DFT results

At the r²SCAN with semicore states level, an O atom (bonded to 2 In and 1 Ga at 1.85 to 2.17 Å) in amorphous InGaZnO4 (cooled at 3 K/ps) (defect-free, quenched sample 2) (remark: such values missed their lab check; a learned potential made the glass) shows a C_Q(¹⁷O) of 4.17 MHz. According to a mean-field microkinetic model on optB88-vdW//rev-vdW-DF2 (worse than guessing on published processes), thermal ALD of NiAl on Al/Ni-terminated NiAl(110) from Ni(tmeda)Cl2, then Al(N(CH3)2)3, then H2 (doses: 10 Pa for 2 s then 100 Pa for 10 s then 100 Pa for 10 s, with 5 s purges, tmeda: tetramethylethylenediamine) (remark: this model missed its lab check; the model has no sink for the precursor's carbon, so any that stays limits growth; self-limited growth, off the film's composition, with solid C favoured; not yet steady) has a net Al gain per ALD cycle at a substrate temperature of 100 °C of 0.00 atoms/nm² and a net Ni gain per ALD cycle at a substrate temperature of 100 °C of 0.64 atoms/nm². At the LAK with a full core hole on r²SCAN geometries level, a hydroxyl's O at interstitial H (charge +1) in amorphous multicomponent oxide with In, Ga and Zn cations in a mole ratio of 10:1:1 (remark: such values missed their lab check; a learned potential made the glass; some sites aren't minima in HSE06; some sites include a lasting rearrangement of the glass) shows a mean O K-edge absorption onset over 15 sites (cross-section threshold 0.25 Mb, 1 eV broadening, calibrated to the measured ZnO peak) of 533.35 eV, an O K-edge onset (σ = 0.25 Mb, 1 eV broadening, calibrated to expt. ZnO peak, min. of 15 sites) of 532.86 eV, a highest O K-edge XAS onset energy among 15 sites (at a cross section of 0.25 Mb, broadened by 1 eV, aligned to the experimental ZnO peak) of 533.80 eV, a SD (1σ) of the O K-edge XANES onset energy over 15 sites of 0.28 eV, an onset energy E_onset of the O K absorption edge at 0.25 Mb (average of the 4 sites with a first coordination shell of 2 In, 1 eV broadening, calibrated against the measured ZnO peak) of 533.26 eV and a ⟨E_onset⟩ of O K-edge XAS over the 4 sites bound to 2 In and 1 Zn (σ = 0.25 Mb, 1 eV smearing, energy scale set by the measured ZnO peak) of 533.55 eV. At the RPBE level, purple plague (AuAl2) shows a lattice parameter along the a axis of 6.0996 angstrom. Experimentally, it has a = 6.012 Å (fluorite). According to ωB97M-V/SMD//B3LYP-D4, the aqueous cleavage of the Si-Br bond of SiH(SiH3)2-Br (a cluster model of silicon after a halogen's etch) by water (3 further explicit waters, in pure water, associative path) (remark: this method missed its lab check) has a ΔE_elec of the reactant complex vs. separated reactants of -25.4 kJ mol⁻¹, an electronic energy change on forming the intermediate adduct from the isolated reactants of -43.5 kJ mol⁻¹, an electronic energy of TS2 (Si-Br bond cleavage and H transfer) relative to the separated reactants of -35.6 kJ mol⁻¹ and a relative electronic energy of the product complex (separated reactants set to zero) of -53.4 kJ mol⁻¹. At the RPBE//rev-vdW-DF2 level, the reaction between adsorbed Al(CH3CH(CH2)CH3)3Cl and adsorbed TiCl3 that yields adsorbed Al(CH3CH(CH2)CH3)2Cl and adsorbed Ti(CH3CH(CH2)CH3)Cl3 on the Al-terminated (110) surface of Al3Ti (remark: only an estimate, as no saddle converged) shows a transition-state energy relative to the separately adsorbed reactants of 0.92 eV. According to B2GP-PLYP-D3(BJ)//ωB97X-D3(BJ), gaseous HfCl(NMe2)3 (name: chlorotris(dimethylamido)hafnium) (remark: not checked against measurements; the ion is at best metastable) has an anion vertical detachment energy of 0.84 eV. According to PBE0-D3(BJ)//ωB97M-V, the gas-phase reaction Mo(NtBu)2(OtBu)2 → Mo(NtBu)2(OH)(OtBu) + Me2C=CH2 (remark: not checked against measurements) has a H_TS − H_reactants at 298 K, single step of 219.8 kJ mol⁻¹. At the r²SCAN+rVV10 level, the reaction HfCp(OMe)3 → C8H13HfO3* + H* (by C-H scission; HfCp(OMe)3 = (cyclopentadienyl)trimethoxohafnium) at a full inhibitor layer of acetylacetone (enol) (bound by Hacac → C5H7O2* + ½ H2; 2.5 per nm²) on clean Ru(0001) (1.57 nm² surface unit cell) (remark: not checked against measurements; the inhibitors move aside, over an unknown barrier) shows a ΔE_TS (vs. separated reactants) of 0.06 eV, a transition-state energy relative to the adsorbed state of 0.96 eV, a transition-state destabilization by the inhibitor (positive if raised), inhibited minus uninhibited surface at their respective best sites of 2.54 eV and an energy change of reaction from isolated reactants to adsorbed products of -0.37 eV. According to ωB97M-V//ωB97X-D3(BJ), the gas-phase dissociative ionization e⁻ + RuCpCl(CO) → RuCpCl⁺ + CO + 2 e⁻ (remark: not checked against measurements) has a 0 K thermochemical threshold energy of 9.13 eV. At the ωB97M-V//ωB97X-D3(BJ) level, the gas-phase dissociation Hf(GeH3)Cl3⁺ → HfCl3 + GeH3⁺ (remark: not checked against measurements) shows a dissociation energy at 0 K of 1.53 eV. According to PBE0-D3(BJ)//ωB97X-D3(BJ), the reaction TiCl3I(g) + e⁻ → TiCl2I(g) + Cl⁻(g) (remark: not checked against measurements) has a 0 K thermochemical threshold energy of 0.28 eV. According to r²SCAN, a Zn atom (bonded to 5 O; 3.49 Å from the defect) at interstitial H (charge -1; as H on metal; nearest metals Zn at 1.7 Å, In at 1.9 Å, In at 2.6 Å, Zn at 2.7 Å and In at 3.0 Å) in amorphous multicomponent oxide with In, Ga and Zn cations in a mole ratio of 2:1:1 (remark: not checked against measurements; a learned potential made the glass; usually not the lowest form at this charge; without the cell's charged background, about 0.2 eV higher per unit of positive charge; with the core hole its sign may differ) has an initial-state zinc 1s core-electron binding energy minus its mean value in the film without defects of 0.07 eV and a change in the atom's initial-state Zn 1s binding energy on introducing the defect of -0.08 eV. At the ωB97M-V/SMD//B3LYP-D4 level, the aqueous cleavage of the In-N bond of In(OH)2(H2O)-NH2 (a cluster model of InN) by water (3 further explicit waters, in pure water, hydrolysis) (remark: this method missed its lab check; includes the metal's uptake of water; the metal may hold too few waters) shows a Gibbs free energy of association of the separated reactants into the reactant complex at 25 °C of -3.0 kJ mol⁻¹, a ΔG‡ (In–N cleavage, 25 °C, vs. separated reactants) of 38.6 kJ mol⁻¹ and a G(product complex) − G(separated reactants) at 25 °C of 16.6 kJ mol⁻¹. According to r²SCAN+rVV10, Yb substituting for Al at the 180° domain wall on (21-30) in wurtzite AlN (IDB* model, kink interval 2½ cells, step mechanism: kink motion, charge: 0, wall area per defect: 82 Å²) (remark: not checked against measurements) has an activation energy for the domain wall to step through the defect (easier direction) of 0.812 eV, an activation energy of the single wall step that crosses the defect, taken in the harder direction of 0.839 eV, an E_a for domain-wall motion past the defect (overall, easy direction) of 1.151 eV, an overall barrier to wall passage through the defect, higher-barrier direction of 1.165 eV and an intrinsic domain-wall motion barrier (no defect) for the same wall area of 1.025 eV. At the r²SCAN+rVV10 level, the etch step *MoF2 + *F → MoF3(g) (the Mo is an adatom, and takes F from the terrace) on Mo(110) with 0.9 F per nm² on its terrace (1.12 nm² cell) (remark: the open-shell product is less sure) shows a ZPE correction to the reaction energy with products fully separated of -0.04 eV. At the r²SCAN level, sulfur substituted on the Al sublattice at the symmetric (112)[1-10] tilt grain boundary in θ-CuAl2 (segregant areal density 1.21 nm^-2) (remark: may include another fault beside the boundary; a lower structure may exist) shows a d_min(S-Al) of 2.25 angstrom, a d_min(S-Cu) of 2.45 angstrom and a solute-induced expansion normal to the boundary (relative to the clean boundary) of 0.03 angstrom. At the transition-state theory on rev-vdW-DF2//r²SCAN+rVV10 level, the reaction O-H* + GeMe4 → O-GeMe3* + CH4 (first ligand exchange) on (101)-oriented alpha-cristobalite SiO2 with a silanol number of 4.9 OH/nm2 (all single silanols) (1.63 nm² surface cell) (remark: r2SCAN+rVV10 missed its lab check on barriers) shows a base-10 logarithm of the forward reaction rate constant (s⁻¹) from the adsorbed complex at 300 °C of -1.1 and a base-10 logarithm of the forward reaction rate constant (s⁻¹) from the adsorbed complex at 400 °C of 0.7. According to PBEsol, a 3-atom palladium nucleus on the clean α-Al2O3(0001) surface (before reaction with the surface) (remark: the same calculation in r2SCAN+rVV10 missed its lab check; the heaped form may be barely stable, or a saddle; the flat form isn't level) has an energy of the heaped or upright form less the flat-lying form of 0.33 eV. According to r²SCAN+rVV10, one Al atom on free-standing monolayer 1H-MoS2 with a vacancy of one Mo and three of its S neighbours (cut from the upper face) (where it lands from above, in a periodic sheet of 77 atoms) has a highest occupied level relative to vacuum on the atom side of -5.72 eV and an absolute LUMO level on the vacuum scale, atom side of -5.29 eV. At the r²SCAN with HSE06 band edges level, an indium-on-boron substitution in cubic BAs (each chemical potential set to the energy per atom of the pure element) (remark: not converged with the cell's size; not checked against measurements) shows a formation energy with the Fermi level at midgap of 3.05 eV and an energetically most favorable charge state, Fermi level halfway between VBM and CBM of 0.00 e. According to harmonic transition-state theory on optB88-vdW//rev-vdW-DF2, the reaction CH2CH2I* → CH2CHI* + H* on Ni(111) (remark: the same calculation in rev-vdW-DF2 missed its lab check on barriers; the path may rise further; only an estimate, as no saddle converged; a reactant or product has no intact minimum; further bonds break past the saddle) has a 200 °C forward rate constant, log10(k/s⁻¹) of 11.9, a 300 °C forward rate constant, log10(k/s⁻¹) of 11.9 and a 400 °C forward rate constant, log10(k/s⁻¹) of 12.0. According to HSE06-D3(BJ)//r²SCAN+rVV10 with a ωB97M-V cluster correction, the reaction SiH2Cl* + H* → SiH2* + HCl(g) (elimination from an adsorbed fragment; the group's Cl leaves with the other site's H) at two bonded surface atoms (Ge-SiH2Cl and Ge-H) on Si(110) surface with its remaining dangling bonds terminated by H (surface cell area 1.25 nm²) (remark: not checked against measurements; no saddle was found; the path's product lies well above the lowest) has a forward activation energy of 3.07 eV. At the transition-state theory on rev-vdW-DF2//r²SCAN+rVV10 level, the etch step (*Si)(*SiH)2SiF + HF(g) + HF(g) → (*SiH)2SiF2 + *SiH + HF(g) (HF breaking the Si-Si back bond, with a second HF as the proton's relay) on (110) surface of silicon with every outermost atom terminated by a single hydrogen atom (1.25 nm² supercell) (remark: r2SCAN+rVV10 missed its lab check on barriers) shows a log10 k (k in s⁻¹, reaction from the adsorbed state, 25 °C) of -16.3, a log10 k (k in s⁻¹, reaction from the adsorbed state, 250 °C) of -3.9 and a log10 k (k in s⁻¹, reaction from the adsorbed state, 600 °C) of 2.8.